Simulation summary

At the G0W0@ωB97X-D3(BJ)//ωB97X-D3(BJ) level, gaseous SiMe(CF3) (name: methyl(trifluoromethyl)silicon) (remark: not checked against measurements) shows a BE of occupied level 11 (levels counted from the highest, degeneracies grouped) of 23.0 eV, a BE of occupied level 12 (levels counted from the highest, degeneracies grouped) of 23.4 eV, a BE of occupied level 13 (levels counted from the highest, degeneracies grouped) of 37.7 eV and a BE of occupied level 14 (levels counted from the highest, degeneracies grouped) of 40.1 eV.